First-principles data

methylated amorphous SiO2 (a model of SiOCH), with 2.8 Si-CH3 and 1.4 OH per nm², HfCl4 adsorbed on a full inhibitor layer of butylphosphonic acid (bound by BuPO3H2 + OH* → PC4H10O3* + H2O; 0.7 per nm²), 1.45 nm² cell, gas at 10 Pa
functional: transition-state theory on optB88-vdW//r2SCAN+rVV10
remark: not checked against measurements; one patch of a glass that a learned potential made; the slab may have a lower form; with estimated vibrations
log10 of the equilibrium fractional coverage by the intact molecule, ignoring reactions (250 °C): 0.0

Ce-substituted Pca2₁ Hf0.5Zr0.5O2, 6.25% of cation sites, film orientation (001), biaxial strain -1%, one Hf15Zr15Ce2O64 SQS, switching path: uniform, via tetragonal
functional: DFT (LDA)
remark: the same calculation in r2SCAN+rVV10 missed its lab check; real films switch at far lower fields
intrinsic coercive field from the path's steepest slope (forward): 11.8 MV/cm
intrinsic coercive field from the path's steepest slope (backward): 11.2 MV/cm

skutterudite rhodium triphosphide, r²SCAN geometry
functional: DFT-r2SCAN
remark: its Fermi surface is small, so slight doping could change this greatly
ballistic conductance per area (across the (001) plane): 0.0285 ×10¹⁵ S/m²
ballistic conductance per area (across the (110) plane): 0.0281 ×10¹⁵ S/m²
ballistic conductance per area (across the (111) plane): 0.0284 ×10¹⁵ S/m²

wurtzite ZnO [P63mc], Fe on Zn's site, charge +1, spin 5/2, about C3v symmetry, nucleus: Zn with 4 O at 1.95 to 2.04 Å, 3.24 Å from the atom with the most spin, mean of 3 alike
functional: r2SCAN on HSE06 geometries
quadrupole coupling eQVzz/h of ⁶⁷Zn: 14.0 MHz
net spin on the atom (in its Voronoi cell): 0.006 electrons

amorphous In-Ga-Zn-O (In:Ga:Zn = 1:3:6), O atom (bonded to 1 Ga and 2 Zn; 3.14 Å from the defect) at an O vacancy (charge 0; the missing O was bonded to 1 In, 2 Ga and 1 Zn; nearest metals Ga at 1.6 Å, Ga at 1.7 Å, Zn at 1.8 Å, In at 2.8 Å and Ga at 3.2 Å)
functional: LAK on r2SCAN geometries
remark: such values missed their lab check; a learned potential made the glass
quadrupole coupling C_Q of ¹⁷O: 5.02 MHz

gold (Au) [Fm-3m], In_Au at the (111) intrinsic stacking fault
functional: r2SCAN (VASP)
remark: not checked against measurements
segregation energy (on the site nearest the fault plane, negative if bound): -0.065 eV

the gas-phase ion-pair formation e⁻ + ZrH → Zr⁺ + H⁻ + e⁻
functional: CCSD(T)//ωB97X-D3(BJ)
remark: not checked against measurements; a ground state's spin is unsure; an atom's spin-orbit lowering may be too small
thermochemical threshold energy at 0 K: 8.26 eV

clean GaN(11-20), reaction GaCl3(g) → GaCl2* + Cl* (dissociative adsorption; GaCl2 goes to the Ga atom and Cl to the N atom) at two bonded surface atoms (bare Ga and bare N), 1.14 nm² cell
functional: r2SCAN+rVV10
remark: its electronic state is in doubt
Bader charge of the reacting N atom at the transition state: -1.25 e
Bader charge of the reacting Cl atom at the transition state: -0.34 e

3-atom magnesium cluster on the (111) surface of silicon, each top Si atom capped by one H, most stable flat-lying geometry
functional: r2SCAN+rVV10
shortest Mg-Mg distance within the cluster: 3.09 Å
shortest distance to a surface H atom: 2.54 Å
net Bader charge on the cluster: 0.48 e
net Hirshfeld spin moment on the cluster: 0.0 μB
adhesion energy against the free cluster frozen in this shape (positive if bound): 0.57 eV

bare Cu(111), reaction SiH2I2 → SiHI2* + H* at a full inhibitor layer of butanethiol (bound by BuSH → C4H9S* + ½ H2; 6.1 per nm²), 1.48 nm² cell, gas at 10 Pa
functional: transition-state theory on rev-vdW-DF2//r2SCAN+rVV10
remark: not checked against measurements; a higher saddle may lie on the way; an unconfirmed saddle; assumes that the H is carried off; other bonds change too; the inhibitors move aside, over an unknown barrier; with estimated vibrations
log10 of the net rate per site in s⁻¹, ignoring competing reactions (250 °C): -20.7
log10 of the net rate per site in s⁻¹, ignoring competing reactions (400 °C): -15.8
log10 of the net rate per site in s⁻¹, ignoring competing reactions (550 °C): -12.7

a-In-Ga-O (cation ratio In:Ga = 1:2), In atom (bonded to 5 O; 2.86 Å from the defect) at interstitial H (charge +1; as a hydroxyl; nearest metals Ga at 2.5 Å, In at 2.6 Å, In at 2.6 Å, In at 2.9 Å and In at 2.9 Å)
functional: DFT-r2SCAN
remark: not checked against measurements; a learned potential made the glass; includes a lasting rearrangement of the glass; without the cell's charged background, about 0.2 eV higher per unit of positive charge; with the core hole its sign may differ
initial-state In 1s binding-energy shift (relative to its element's mean in the defect-free film): 0.11 eV
initial-state In 1s binding-energy shift (relative to the same atom without the defect): 0.12 eV

Cu2O(100) with 5.6 bridging OH per nm² (a model of copper's native oxide), carrying the product of Mo(CO)6 → Mo(CO)5* + CO, reaction Mo(CO)5* + H2 → Mo(CO)4(H2)* + CO, surface cell area 1.43 nm², p = 10 Pa
functional: transition-state theory on optB88-vdW//r2SCAN+rVV10
remark: not checked against measurements; a lower path may exist; the ligand could probably leave far faster unaided
log10 of the rate constant of the reaction from the adsorbed state in s⁻¹ (250 °C): 1.2

(100) surface of Si0.5Ge0.5 in the 2×1 reconstruction with one H at each end of every dimer, etch step (*Ge)(*GeH)(*Si)Si(OH) + H2O(g) + H2O(g) → (*GeH)(*Si)Si(OH)2 + *GeH + H2O(g) (H2O breaking the Si-Ge back bond, with a second H2O as the proton's relay), silicon atom with starting bonds of 1.66 Å to oxygen, 2.36 Å to silicon and 2.40 and 2.47 Å to germanium, losing the 2.40 Å bond, 1.22 nm² simulation cell
functional: r2SCAN+rVV10
remark: this method missed its lab check on barriers; one random arrangement of the alloy
activation barrier (from the adsorbed state): 1.51 eV
transition-state energy (relative to the separated reactants): 0.51 eV
reverse barrier (from the adsorbed products): 1.16 eV

amorphous In-Ga-Zn-O (In:Ga:Zn = 4:2:3), O atom (neighbours Ga at 1.87 Å (which has 4 O), In at 2.22 Å (6 O), In at 2.32 Å (6 O)), defect-free quenched configuration #1, spectral broadening 1 eV, measured ZnO peak used as the energy calibration standard
functional: LAK with a full core hole on r2SCAN geometries
remark: not checked against measurements; a learned potential made the glass
peak cross-section of the O K-edge absorption (1st of 2 peaks): 1.06 Mb
peak cross-section of the O K-edge absorption (2nd of 2 peaks): 0.87 Mb

wurtzite Al0.67Sc0.33N with B on 16.7% of the cation sites, stress-free, one quasi-random Al24Sc16B8N48 cell
functional: DFT-PBEsol
longitudinal sound speed along c at open circuit: 8.22 km/s

TiN(100) (clean surface), bis(cyclopentadienyl)ruthenium adsorbed on a full inhibitor layer of acetic acid (bound by AcOH → C2H3O2* + ½ H2; 5.6 per nm²), 1.78 nm² periodic slab model
functional: transition-state theory on rev-vdW-DF2//r2SCAN+rVV10
remark: not checked against measurements; with estimated vibrations
log10 of the rate constant of molecular desorption in s⁻¹ (150 °C): 12.8